Simulation summary

| Compound | Case | Method | Remark | Result |
|---|---|---|---|---|
| CaSb2O6 (10-12) with an AlGa3N4 (010) [wurtzite (11-20)] overlayer | - | r2SCAN+rVV10 | - | separation work 1.81 J m-2; smallest cross-interface atomic separation 1.84 Å; interface dipole (ID) 0.78 eV |
| CsAuCl3 (112)/La2Zr2O7 (110) heterojunction | - | r2SCAN+rVV10 with HSE06 band edges | - | valence band offset (film relative to the substrate) 0.77 eV; conduction band offset (film relative to the substrate) -3.93 eV |
| Cs2PtC2 (10-10) with a ScAs (100) overlayer | - | r2SCAN+rVV10 | this method failed a lab check: work of separation | separation work 0.38 J m-2 |
| I-42d CuAlTe2(110) on Fm-3m PbSe(110) | - | r2SCAN+rVV10 | - | separation work 0.89 J m-2; smallest cross-interface atomic separation 2.38 Å; interface dipole (ID) 0.75 eV |
| MoIr3 on top of GaN (000-1) | - | r2SCAN with HSE06 band edges | this method failed its lab check | Schottky barrier height for electrons 2.56 eV; Schottky barrier height for holes 0.59 eV |
| P-3m1 CaMg2As2(0001) on Pm-3m TlCl(110) | - | r2SCAN+rVV10 | - | separation work 0.70 J m-2; smallest cross-interface atomic separation 2.46 Å; interface dipole (ID) 0.06 eV |
| Ti3SiC2(0001)/4H-SiC(0001) contact with As replacing Si at the interface | at a coverage of 3.05 × 10¹⁴ atoms cm⁻² | HSE06 hybrid DFT | carriers limit the shift; a lone dopant may differ; an idealized interface; the same calculation in r2SCAN failed its lab check on Si and Ge | ΔφBn, doped minus clean interface -0.55 eV |
| Zr2Si on top of Si (110), with Hf segregation | - | r2SCAN meta-GGA | - | interfacial energy per unit area (γ_int) 0.38 J m-2 |
| ZnP2 (001) with a TaB2 (10-12) overlayer | - | r2SCAN+rVV10 | this method failed a lab check: work of separation | separation work 2.08 J m-2 |
| CaTiO3/Na0.5K0.5TaO3 heterojunction, coherently strained to (001)-oriented AgTaO3 | - | a dielectric-dependent hybrid+SOC | this method failed a lab check: barrier for electrons | conduction band offset (second layer relative to the first layer) -0.066 eV |
| triclinic HfZrO4 (101) [baddeleyite (-101)]/CaMg2As2 (10-11) heterojunction | - | r2SCAN+rVV10 with HSE06 band edges | - | valence band offset (film relative to the substrate) -3.32 eV; conduction band offset (film relative to the substrate) 0.20 eV |
| NiGe on top of diamond (110) | - | r2SCAN with HSE06 band edges | this method failed its lab check | Schottky barrier height for electrons 4.44 eV; Schottky barrier height for holes 0.85 eV |